First-principles data

Mo(NH)Cl4 adsorbed on Mo/N-terminated β-Mo2N(001) | optB88-vdW//rev-vdW-DF2 (remark: the same calculation in rev-vdW-DF2 missed its lab check; some starts fell apart, so it may be short-lived) | formation energy w.r.t. Mo(s) + HCl(g) + NH3(g) + H2(g) -7.05 eV
MoO2(CH3)Br(ads) on Mo(110) | optB88-vdW//rev-vdW-DF2 (remark: the same calculation in rev-vdW-DF2 missed its lab check) | energy of formation from Mo(s), HBr(g), CH4(g), H2O(g) and H2(g) -4.07 eV
cyclo[CH(SiCl)CHCHCHCH] adsorbed on Ni/Si-terminated NiSi(010) (axes b < a < c) | r2SCAN+rVV10//rev-vdW-DF2 (remark: the same calculation in rev-vdW-DF2 missed its lab check) | E_f (vs. HCl(g), SiH4(g), CH4(g), H2(g)) 2.97 eV
Rh(CH2CHCH2)2(CH2CHCH) on Si-terminated RhSi(011) (MnP prototype, axes b < a < c) | rev-vdW-DF2 (remark: this method missed its lab check) | formation energy relative to Rh(s), CH4(g) and H2(g) 8.02 eV
Al/Ni-terminated NiAl(110) with adsorbed CCCHCHCC | optB88-vdW//rev-vdW-DF2 (remark: the same calculation in rev-vdW-DF2 missed its lab check) | formation energy w.r.t. CH4(g) + H2(g) 8.87 eV
adsorbed CH3C(CH)N on Si-terminated Mo3Si(110) | r2SCAN+rVV10//rev-vdW-DF2 (remark: the same calculation in rev-vdW-DF2 missed its lab check) | formation energy E_f with respect to gaseous CH4, NH3 and H2 2.75 eV
adsorbed Co(CO)2 on Si-terminated CoSi2(111) | RPBE//rev-vdW-DF2 (remark: the same calculation in rev-vdW-DF2 missed its lab check) | formation energy w.r.t. Co(s) + CH4(g) + H2O(g) + H2(g) 2.75 eV
hydrogen at an interstitial site near the interface of nitrided SiO2 with the polar basal faces of 4H-SiC, 1.5 Å into the amorphous SiO2 from interface 1, the Si face, (0001), of 4H-SiC against nitrided SiO2, bonded to 1 C at charge +2, bonded to 1 C at charge -1, Fermi level at the VBM of 4H-SiC, against H2 molecules | HSE06 hybrid DFT (remark: one site in one model; includes a wider rearrangement of the stack; not converged with the cell's size; not checked against measurements) | defect formation energy E_f for q = +1 -2.45 eV